First-principles data

With HSE, we obtain for Si2OCl6 in P21/c a theoretical E<sub>gap</sub> of 7.2 eV.

With DD-RSH-CAM with spin-orbit coupling, we obtain for As2Te3 in P21/c a theoretical bandgap difference (lowest direct − fundamental, DD-RSH-CAM) of 0.17 eV.

With r2SCAN+rVV10, we obtain for Na<sub>2</sub>HfTe<sub>3</sub> (sodium hafnium telluride) in C2/c, #15 an E<sub>form</sub> of -1.1 eV atom⁻¹.

With HSE06+D3, we obtain for antimony(III) sulfide in P-3m1, #164 an E<sub>form</sub> of -0.2 eV atom⁻¹. When Sb2S3 (Pnma) is measured, the formation enthalpy is -35.7 kcal/mol, or -0.31 eV/atom (291 K).